Calculated properties

PBE gives ordered In0.5Al0.5P (P-4m2, no. 115) (-3% axial strain in the [001] direction) a hole effective mass (harmonic mean over directions) of 0.250 m₀, a strain energy of 4.335 meV per atom and a stress along the uniaxial loading direction (positive for tension) of -1.883 GPa. PBEsol gives Cd3SiO5 (P4/nmm, no. 129) (biaxial ε∥ = -0.5%, (001) plane) (remark: doubtful) a hole effective mass (harmonic mean over directions) of 1.122 m₀.